Calculated properties

## aqueous conversion of [Cr(C6H6O7)(H2O)4]⁺ (octahedral, quartet, ligand bound by 1 alcohol O and 1 carboxyl O, protonated at carboxyl O ×2) to [Cr(C6H6O7)(H2O)3]⁺ (octahedral, quartet, ligand bound by 1 alcohol OH and 2 carboxyl O, protonated at carboxyl O and coordinated alcohol O), balanced by liquid water; ligand, in any protonation state: citrate
ωB97M-V/SMD//B3LYP-D4 with 12 explicit outer waters and a learned potential's vibrations results
remark: not checked against measurements; unsure by about 10 kJ/mol
standard-state Gibbs free energy change (25 °C): 8.0 kJ/mol

## the aqueous conversion of [Sn(C2H3O2)2(H2O)2] (distorted seesaw, singlet, ligand bound by 2 carboxyl O) to [Sn(C2H3O2)2(H2O)] (seesaw, singlet, ligand bound by 3 carboxyl O), balanced by liquid water; ligand, in any protonation state: acetate
r2SCAN-D4/SMD//B3LYP-D4 with no outer waters results
remark: not checked against measurements
standard-state Gibbs free energy change (25 °C): -9.8 kJ/mol

## aqueous conversion of [Ca(C2H4NO2)(OH)(H2O)5] (capped trigonal prismatic, singlet, ligand bound by 1 carboxyl O) to [Ca(C2H4NO2)(OH)(H2O)4] (octahedral, singlet, ligand bound by 1 carboxyl O), balanced by liquid water; ligand, in any protonation state: glycinate
PBE0-D3(BJ)/SMD//B3LYP-D4 with no outer waters results
remark: not checked against measurements
standard-state Gibbs free energy change (25 °C): 9.2 kJ/mol

## aqueous conversion of [In(C2HO4)(H2O)5]²⁺ (octahedral, singlet, ligand bound by 1 carboxyl O, protonated at carboxyl O) to [In(C2HO4)(H2O)6]²⁺ (pentagonal bipyramidal, singlet, ligand bound by 1 carboxyl O, protonated at carboxyl O), balanced by liquid water; ligand, in any protonation state: oxalate
LC-ωPBE-D3(BJ)/SMD//B3LYP-D4 with no outer waters results
remark: not checked against measurements
standard-state Gibbs free energy change (25 °C): 26.6 kJ/mol

## aqueous conversion of [Sc(C2O4)(OH)(H2O)4] (pentagonal bipyramidal, singlet, ligand bound by 2 carboxyl O) to [Sc(C2O4)(OH)(H2O)3] (octahedral, singlet, ligand bound by 2 carboxyl O), balanced by liquid water; ligand, in any protonation state: oxalate
PBE0-D3(BJ)/SMD//B3LYP-D4 with no outer waters results
remark: not checked against measurements
standard-state Gibbs free energy change (25 °C): -10.7 kJ/mol

## aqueous conversion of [Hg(C10H12N2O8)(H2O)]²⁻ (capped trigonal prismatic, singlet, ligand bound by 2 amine N and 4 carboxyl O) to [Hg(C10H12N2O8)]²⁻ (octahedral, singlet, ligand bound by 2 amine N and 4 carboxyl O), balanced by liquid water; ligand, in any protonation state: ethylenediaminetetraacetate
ωB97M-V/SMD//B3LYP-D4 with 12 explicit outer waters and a learned potential's vibrations results
remark: not checked against measurements; unsure by about 10 kJ/mol
standard-state Gibbs free energy change (25 °C): 20.0 kJ/mol

## the aqueous conversion of [Ru(C10H13N2O8)(H2O)] (octahedral, doublet, ligand bound by 2 amine N and 3 carboxyl O, protonated at carboxyl O) to [Ru(C10H13N2O8)] (octahedral, doublet, ligand bound by 2 amine N and 4 carboxyl O, protonated at carboxyl O), balanced by liquid water; ligand, in any protonation state: ethylenediaminetetraacetate
r2SCAN-D4/SMD//B3LYP-D4 with no outer waters results
remark: not checked against measurements
standard-state Gibbs free energy change (25 °C): 10.4 kJ/mol

## aqueous conversion of [Ti(C2H3O3)(OH)(H2O)4]²⁺ (octahedral, singlet, ligand bound by 1 alcohol O, protonated at carboxyl O) to [Ti(C2H3O3)(OH)(H2O)3]²⁺ (octahedral, singlet, ligand bound by 1 alcohol O and 1 carboxyl O, protonated at carboxyl O), balanced by liquid water; ligand, in any protonation state: glycolate
r2SCAN-D4/SMD//B3LYP-D4 with no outer waters results
remark: not checked against measurements
standard-state Gibbs free energy change (25 °C): 2.9 kJ/mol

## the aqueous conversion of [Co(H3SiO4)(OH)(H2O)4]⁺ (octahedral, singlet, ligand bound by 1 O, protonated at O ×3) to [Co(H3SiO4)(OH)(H2O)4]⁺ (octahedral, quintet, ligand bound by 1 O, protonated at O ×3), ligand, in any protonation state: silicate
r2SCAN-D4/SMD//B3LYP-D4 with no outer waters results
remark: not checked against measurements
standard-state Gibbs free energy change (25 °C): -1.9 kJ/mol

## aqueous conversion of [Cu(C6H5N3)2(H2O)2]⁺ (tetrahedral, singlet, ligand bound by 2 ring N, protonated at ring N ×2) to [Cu(C6H5N3)2]⁺ (linear, singlet, ligand bound by 2 ring N, protonated at ring N ×2), balanced by liquid water; ligand, in any protonation state: benzotriazole
ωB97M-V/SMD//B3LYP-D4 with 12 explicit outer waters and a learned potential's vibrations results
remark: not checked against measurements; unsure by about 10 kJ/mol
standard-state Gibbs free energy change (25 °C): 25.0 kJ/mol

## aqueous conversion of [Cd(C4H5O6)(H2O)6]⁺ (capped trigonal prismatic, singlet, ligand bound by 1 carboxyl O, protonated at alcohol O ×2 and carboxyl O) to [Cd(C4H5O6)(H2O)5]⁺ (octahedral, singlet, ligand bound by 1 carboxyl O, protonated at alcohol O ×2 and carboxyl O), balanced by liquid water; ligand, in any protonation state: L-tartrate
ωB97M-V/SMD//B3LYP-D4 with no outer waters results
remark: not checked against measurements
standard-state Gibbs free energy change (25 °C): -14.8 kJ/mol

## the aqueous conversion of [Mo(C2H4NO2)(OH)3(H2O)] (distorted octahedral, triplet, ligand bound by 1 amine N and 1 carboxyl O) to [MoO(C2H4NO2)(OH)(H2O)] (trigonal bipyramidal, singlet, ligand bound by 1 amine N and 1 carboxyl O), balanced by liquid water; ligand, in any protonation state: glycinate
ωB97M-V/SMD//B3LYP-D4 with no outer waters results
remark: not checked against measurements
standard-state Gibbs free energy change (25 °C): 3.2 kJ/mol

## the aqueous conversion of [Ni(C3H4N2)2(OH)(H2O)3]⁺ (octahedral, triplet, ligand bound by 2 ring N, protonated at ring N ×2) to [Ni(C3H3N2)(C3H4N2)(H2O)4]⁺ (octahedral, triplet, ligand bound by 2 ring N, protonated at ring N), balanced by liquid water; ligand, in any protonation state: imidazole
ωB97M-V/SMD//B3LYP-D4 with no outer waters results
remark: not checked against measurements
standard-state Gibbs free energy change (25 °C): 0.7 kJ/mol

## aqueous conversion of [Ge(C7H5O3)(OH)3(H2O)] (trigonal bipyramidal, singlet, ligand bound by 1 carboxyl O, protonated at phenolic O) to [Ge(C7H4O3)(OH)2(H2O)] (trigonal bipyramidal, singlet, ligand bound by 1 carboxyl O and 1 phenolic O), balanced by liquid water; ligand, in any protonation state: salicylate
LC-ωPBE-D3(BJ)/SMD//B3LYP-D4 with no outer waters results
remark: not checked against measurements
standard-state Gibbs free energy change (25 °C): -6.9 kJ/mol

## aqueous conversion of [Ce(C2O4)(OH)(H2O)5]⁺ (square antiprismatic, singlet, ligand bound by 2 carboxyl O) to [Ce(C2O4)(OH)(H2O)4]⁺ (pentagonal bipyramidal, singlet, ligand bound by 2 carboxyl O), balanced by liquid water; ligand, in any protonation state: oxalate
ωB97M-V/SMD//B3LYP-D4 with no outer waters results
remark: not checked against measurements
standard-state Gibbs free energy change (25 °C): -4.1 kJ/mol

## the aqueous conversion of [Mn(C2H7O7P2)(H2O)4]⁺ (octahedral, sextet, ligand bound by 2 phosphoryl O, protonated at alcohol O and phosphoryl O ×3) to [Mn(C2H7O7P2)(H2O)5]⁺ (octahedral, sextet, ligand bound by 1 phosphoryl O, protonated at alcohol O and phosphoryl O ×3), balanced by liquid water; ligand, in any protonation state: 1-hydroxyethane-1,1-diphosphonate
PBE0-D3(BJ)/SMD//B3LYP-D4 with no outer waters results
remark: not checked against measurements
standard-state Gibbs free energy change (25 °C): 10.4 kJ/mol

## the aqueous conversion of [Co(C2H7NO)2(H2O)2]³⁺ (octahedral, singlet, ligand bound by 2 alcohol OH and 2 amine N, protonated at coordinated alcohol O ×2) to [Co(C2H7NO)2(H2O)4]³⁺ (octahedral, singlet, ligand bound by 2 amine N, protonated at alcohol O ×2), balanced by liquid water; ligand, in any protonation state: ethanolamine
PBE0-D3(BJ)/SMD//B3LYP-D4 with no outer waters results
remark: not checked against measurements
standard-state Gibbs free energy change (25 °C): 35.2 kJ/mol

## the aqueous conversion of [WO2(C2H2O3)(OH)]⁻ (distorted square pyramidal, singlet, ligand bound by 1 alcohol O and 1 carboxyl O) to [WO2(C2H2O3)(OH)(H2O)]⁻ (octahedral, singlet, ligand bound by 1 alcohol O and 1 carboxyl O), balanced by liquid water; ligand, in any protonation state: glycolate
r2SCAN-D4/SMD//B3LYP-D4 with no outer waters results
remark: not checked against measurements
standard-state Gibbs free energy change (25 °C): 14.6 kJ/mol

## aqueous conversion of [TiO(C2H3NO2)(OH)2]²⁻ (distorted square pyramidal, singlet, ligand bound by 1 O on N and 1 carbonyl O) to [TiO(C2H4NO2)(OH)3]²⁻ (octahedral, singlet, ligand bound by 1 O on N and 1 carbonyl O, protonated at amide N), balanced by liquid water; ligand, in any protonation state: acetohydroxamate
LC-ωPBE-D3(BJ)/SMD//B3LYP-D4 with no outer waters results
remark: not checked against measurements
standard-state Gibbs free energy change (25 °C): 26.4 kJ/mol

## aqueous conversion of [RuO3(C2H5NO2)(H2O)] (trigonal bipyramidal, triplet, ligand bound by 1 amine N, protonated at carboxyl O) to [RuO2(C2H5NO2)(OH)2] (trigonal bipyramidal, singlet, ligand bound by 1 carboxyl O, protonated at amine N), balanced by liquid water; ligand, in any protonation state: glycinate
r2SCAN-D4/SMD//B3LYP-D4 with no outer waters results
remark: not checked against measurements
standard-state Gibbs free energy change (25 °C): -3.4 kJ/mol

## aqueous conversion of [Sn(C5H7O2)(OH)(H2O)] (distorted seesaw, singlet, ligand bound by 2 carbonyl O) to [Sn(C5H7O2)(OH)] (trigonal pyramidal, singlet, ligand bound by 2 carbonyl O), balanced by liquid water; ligand, in any protonation state: acetylacetonate
PBE0-D3(BJ)/SMD//B3LYP-D4 with no outer waters results
remark: not checked against measurements
standard-state Gibbs free energy change (25 °C): -10.9 kJ/mol

## aqueous conversion of [Fe(C2H8N2)3]³⁺ (octahedral, doublet, ligand bound by 6 amine N) to [Fe(C2H8N2)2(C2H9N2)(OH)]³⁺ (octahedral, doublet, ligand bound by 5 amine N, protonated at amine N), balanced by liquid water; ligand, in any protonation state: ethylenediamine
PBE0-D3(BJ)/SMD//B3LYP-D4 with no outer waters results
remark: not checked against measurements
standard-state Gibbs free energy change (25 °C): 30.5 kJ/mol

## the aqueous conversion of [Cu(C2H2N3)(C2H3N3)(H2O)3]⁺ (square pyramidal, doublet, ligand bound by 2 ring N, protonated at ring N) to [Cu(C2H2N3)(C2H3N3)(H2O)4]⁺ (octahedral, doublet, ligand bound by 2 ring N, protonated at ring N), balanced by liquid water; ligand, in any protonation state: 1,2,4-triazole
r2SCAN-D4/SMD//B3LYP-D4 with no outer waters results
remark: not checked against measurements
standard-state Gibbs free energy change (25 °C): 7.3 kJ/mol

## aqueous conversion of [Zr(C4H2O4)(OH)2(H2O)2] (distorted octahedral, singlet, ligand bound by 2 carboxyl O) to [Zr(C4H2O4)(OH)2(H2O)3] (capped trigonal prismatic, singlet, ligand bound by 2 carboxyl O), balanced by liquid water; ligand, in any protonation state: maleate
PBE0-D3(BJ)/SMD//B3LYP-D4 with no outer waters results
remark: not checked against measurements
standard-state Gibbs free energy change (25 °C): 23.2 kJ/mol